* PbTaNbV2O11 (R3m): hybrid DFT (HSE06) median energy of the optical transitions 7.938 eV
* K₃NaH₄S₄ (P1, #1): hybrid DFT (HSE06) median energy of the optical transitions 8.976 eV
* Rb₂CuAuCl₆ (I4/mmm, #139): hybrid DFT (HSE06) median energy of the optical transitions 2.599 eV
* CaPS₃ (C2/m, #12): MS-B86bl median energy of the optical transitions 6.857 eV
* SiSbS₃ (R3̄, #148): HSEsol median energy of the optical transitions 4.221 eV
* Zn₃TeSe₂ (I2₁2₁2₁, #24): DFT (r2SCAN) median energy of the optical transitions 4.521 eV, energy of mixing from ZnTe and ZnSe in the P6422 structure 21.88 meV/atom
* Al₃Ga₅C₆ (Pm, #6): hybrid DFT (HSE06) median energy of the optical transitions 6.231 eV
* Lu₄Te₃O₄ (C2/m, #12): B1WC (remark: doubtful: the k-mesh, or the interpolation on it, may be too coarse) median energy of the optical transitions 3.274 eV
* CaMg₂Al₂N₄ (Cm, #8): v2-sregTM median energy of the optical transitions 6.845 eV
* Y₂Ga₄ScAlN₈ (Amm2, #38): hybrid DFT (HSE06) median energy of the optical transitions 7.650 eV, energy of mixing from YGa2AlN4 and YGa2ScN4 in the Pmm2 structure 6.260 meV/atom
* Sc₂InF₇ (Cmmm, #65): B3LYP median energy of the optical transitions 10.35 eV
* Cu₄TiTe₄ (I4̄2m, #121): hybrid DFT (HSE06) median energy of the optical transitions 3.884 eV
* MgP₄ (P2₁/c, #14): SCAN+rVV10 median energy of the optical transitions 4.924 eV
* ScInCr₂O₈ (P3̄m1, #164): SCAN median energy of the optical transitions 5.278 eV
* Y₃BiMo₄N₁₂ (C2, #5): DSH median energy of the optical transitions 5.641 eV
* chalcopyrite CuGaS₂: DFT (PBEsol) median energy of the optical transitions 4.811 eV
* rutile GeO₂: DFT (r2SCAN) median energy of the optical transitions 11.36 eV
* Cu₂ZnSiSe₄ (Fmm2, #42): HSE03 median energy of the optical transitions 5.358 eV
* Cd₂Nb₂O₇ (C2/m, #12): r²SCAN-L median energy of the optical transitions 7.306 eV
* Ag₂GeS₃ (Cmc2₁, #36): SCAN median energy of the optical transitions 5.054 eV
* HfO2 (Pbcn): DFT (r2SCAN) median energy of the optical transitions 9.585 eV
* CaH₄SeO₆ (C2/c, #15): DFT (r2SCAN) median energy of the optical transitions 11.21 eV
* Li₃PSe₄ (I4̄2m, #121): r²SCAN+D4 median energy of the optical transitions 6.617 eV
* Sn₄Ge₆S₂Te₇Se (Pm, #6): hybrid DFT (HSE06) median energy of the optical transitions 1.851 eV
* Ba₃SiO₅ (P4̄3m, #215): DFT (PBEsol) median energy of the optical transitions 9.018 eV
* Au₂GeO₃ (Cc, #9): TM median energy of the optical transitions 5.148 eV
* BeHgPb₂S₄ (P4̄2m, #111): HSE06+BSE median energy of the optical transitions 3.991 eV
* Os₂SiGe (P2₁, #4): TPSS median energy of the optical transitions 2.513 eV
* Sn₄Se₃S (Cm, #8): M06-SX median energy of the optical transitions 2.896 eV
* Mg₂SbAsSe₆ (R3, #146): r²SCAN+rVV10 median energy of the optical transitions 4.617 eV
* tetragonal Cu₂CdGeSe₄: mBJ median energy of the optical transitions 4.009 eV
* BaAu₂GeS₂Se₂ (P2₁2₁2, #18): DFT (PBEsol) median energy of the optical transitions 4.331 eV